Calculated properties

When Pd2In3 (P-3m1) is calculated with WC, the mean density of states in a window of roughly ±0.4 eV centred on EF is 0.285 states/eV per atom. We ran GGA-PBEsol on a neutral Sr-on-Zn antisite in SrMg2Zn2 (I4/mmm) (25-atom cell) and found that its mean density of states in a window of roughly ±0.4 eV centred on EF is 0.593 states/eV per atom. We ran r²SCAN on Ta7Cr (R-3m) and found that its mean density of states in a window of roughly ±0.4 eV centred on EF is 1.200 states/eV per atom. When ScMo5 (Cmmm) is calculated with r²SCAN, the mean density of states in a window of roughly ±0.4 eV centred on EF is 0.602 states/eV per atom. We ran r²SCAN on a Pt_{Ni} center in Co4NiSi5 (P4/m) (1 out of 4) (remark: doubtful: the cells may differ in a second way, such as a distortion that only some of them made, so their differences needn't come from the stated change) and found that its mean density of states in a window of roughly ±0.4 eV centred on EF is 0.388 states/eV per atom, its spin polarisation of the electronic states near the Fermi level is -27.06 %, its total spin magnetic moment of the cell is 9.992 μB and its largest single-site spin moment (m_max) is 1.054 μB. We ran HSE12 on RhPt2 (I4/mmm) and found that its mean density of states in a window of roughly ±0.4 eV centred on EF is 0.943 states/eV per atom. We ran HSE on a P_{Au} (q = 0) center in La2Pd3AuP4 (P-4m2) (40 atoms per supercell) and found that its mean density of states in a window of roughly ±0.4 eV centred on EF is 0.272 states/eV per atom. When MgZrCo (Cmcm) is calculated with HSE, the mean density of states in a window of roughly ±0.4 eV centred on EF is 0.453 states/eV per atom. When TiNb2Ru3 (P4/mmm) is calculated with r2SCAN+rVV10, the mean density of states in a window of roughly ±0.4 eV centred on EF is 0.860 states/eV per atom. We ran r2SCAN+rVV10 on Pt2FeNi2Si2 (C2/m) and found that its mean density of states in a window of roughly ±0.4 eV centred on EF is 0.518 states/eV per atom, its spin polarisation of the electronic states near the Fermi level is -26.83 % and its largest single-site spin moment (m_max) is 2.763 μB. We ran rVV10 on a Br_{S} center (site 2 of 7) in Nb2Mo2S7Se (Pm) (1 out of 14) and found that its mean density of states in a window of roughly ±0.4 eV centred on EF is 0.481 states/eV per atom. We ran r2SCAN-L on a Vac_{C} (q = 0) center (next to 6 V) in NbVC (P3m1) (36 atoms per supercell) and found that its mean density of states in a window of roughly ±0.4 eV centred on EF is 0.690 states/eV per atom. We ran GAM on a H_{i} (q = 0) center in Sc8C3N (R-3m) (48 atoms per supercell) and found that its mean density of states in a window of roughly ±0.4 eV centred on EF is 0.603 states/eV per atom. When an Ag_{Mg} center in Ca2MgPt4Al3 (P-4m2) (1 out of 4) is calculated with GGA-PBEsol, the mean density of states in a window of roughly ±0.4 eV centred on EF is 0.398 states/eV per atom. We ran GGA-PBEsol on a neutral Cu-on-Ag antisite in AgCuAl3 (I4mm) (45-atom cell) (remark: doubtful) and found that its mean density of states in a window of roughly ±0.4 eV centred on EF is 0.324 states/eV per atom. We ran HSE on a V_{Ta} (q = 0) center in TaTi5C4Si2 (P-3m1) (48 atoms per supercell) and found that its mean density of states in a window of roughly ±0.4 eV centred on EF is 0.248 states/eV per atom.